Calculated properties

formula & space group & theory & result \\
\hline
monoclinic Ba2BiSbO6 & - & HSE06 hybrid DFT & calculated band gap 2.80 eV \\
AuCu3Al2 & No. 141 & EAM (force field) & shear modulus (Hill average) 33.16 GPa; Young's modulus (Hill average) 90.36 GPa; elastic constant C11 135.6 GPa; elastic constant C12 96.95 GPa; elastic constant C13 97.91 GPa; elastic constant C33 130.7 GPa \\